DFT results

At the SCAN level, a 2D form of Ga₂In₄SeS₅ shows a calculated band gap of 2.01 eV.
At the GGA-PBEsol level, TiGeO₄(010) surface in Cmmm, No. 65 (film 16.3 angstroms in thickness) (remark: doubtful: it includes the strain energy of another functional's geometry) shows a surface energy of 1.12 J/m2.